L12 Pd3Sn, Ni_Pd defect, 2.08% Ni-doped
functional: r2SCAN
lattice parameter along the a axis: 3.997 Å
mean dopant–neighbour distance over the 12 closest atoms: 2.786 Å
relative variation of the volume per atom: -0.262 %

Si5C [P2/m]
functional: r2SCAN
lattice parameter along the a axis: 6.272 Å
b-axis length: 3.573 Å
lattice constant c: 8.843 Å

MgFeRh4Al2 [P4/mmm]
functional: PBEsol
lattice parameter along the a axis: 4.225 Å
lattice constant c: 5.990 Å

MgZrPd [P31m], Nb substituting for Zr, 1 in 9
functional: r2SCAN
lattice parameter along the a axis: 7.442 Å
lattice constant c: 3.513 Å
mean dopant–neighbour distance over the 11 closest atoms: 2.977 Å
relative variation of the volume per atom: -1.123 %

zinc-blende boron phosphide, Cl_P defect, site fraction 1/27
functional: r2SCAN
lattice parameter along the a axis: 4.548 Å
mean dopant–neighbour distance over the 4 closest atoms: 2.227 Å
relative variation of the volume per atom: 1.051 %

Ni2SnAs [Pmmn], Cd_Sn defect, site fraction 1/8
functional: r2SCAN
lattice parameter along the a axis: 3.748 Å
b-axis length: 5.041 Å
lattice constant c: 6.515 Å
mean dopant–neighbour distance over the 6 closest atoms: 2.692 Å
relative variation of the volume per atom: -0.130 %

hP12-tungsten diboride, Ta_W defect, site fraction 1/16
functional: r2SCAN
lattice parameter along the a axis: 3.013 Å
lattice constant c: 13.99 Å
mean dopant–neighbour distance over the 10 closest atoms: 2.357 Å
relative variation of the volume per atom: 0.342 %

GaAl2N2As [P3m1], Cd_Al defect (site 3 of 4), site fraction 1/16
functional: r2SCAN
lattice parameter along the a axis: 3.382 Å
lattice constant c: 17.11 Å
mean dopant–neighbour distance over the 4 closest atoms: 2.230 Å
relative variation of the volume per atom: 1.440 %

Pt2PdNi5 [R3m]
functional: PBEsol
lattice parameter along the a axis: 2.632 Å
lattice constant c: 49.54 Å

Y4Sc3InN8 [P2/m]
functional: r2SCAN
lattice parameter along the a axis: 5.769 Å
b-axis length: 3.345 Å
lattice constant c: 11.07 Å

La2Sc2BiSb [I4mm]
functional: r2SCAN
lattice parameter along the a axis: 4.574 Å
lattice constant c: 16.90 Å
crystal density: 6.559 g/cm3
mean NN distance: 3.164 Å
mean nearest-neighbour (NN) distance of scandium for a coordination number of 12: 3.355 Å

IrRhNi2 [P4mm], Al_Ni defect (next to 4 Ir and 8 Ni), site fraction 1/16
functional: PBEsol
lattice parameter along the a axis: 2.656 Å
lattice constant c: 6.939 Å
mean dopant–neighbour distance over the 12 closest atoms: 2.573 Å
relative variation of the volume per atom: 0.611 %

Ba2AuS3 [C2/m], As_Au defect, site fraction 1/5
functional: PBEsol
lattice parameter along the a axis: 6.492 Å
b-axis length: 15.50 Å
lattice constant c: 4.254 Å
mean dopant–neighbour distance over the 4 closest atoms: 2.492 Å
relative variation of the volume per atom: -0.211 %

Mg2Pt9Sb [P4/mmm]
functional: r2SCAN
lattice parameter along the a axis: 3.953 Å
lattice constant c: 11.98 Å

YInAlN3 [P21]
functional: HSE06
lattice parameter along the a axis: 6.046 Å
b-axis length: 5.333 Å
lattice constant c: 6.053 Å

HfTaCr [Imma]
functional: r2SCAN
lattice parameter along the a axis: 5.002 Å
b-axis length: 5.695 Å
lattice constant c: 7.192 Å
crystal density: 13.34 g/cm3
mean NN distance: 2.686 Å
mean nearest-neighbour (NN) distance of hafnium for a coordination number of 12: 2.860 Å